formula; system; functional; remark; ionization energy without geometry relaxation [eV]; EA (vertical) [eV]; adiabatic electron affinity [eV]; anion vertical detachment energy [eV]
gaseous OsS3; name: osmium trisulfide; B2GP-PLYP-D3(BJ)//ωB97X-D3(BJ); not checked against measurements; 9.74; 2.17; 2.38; 2.33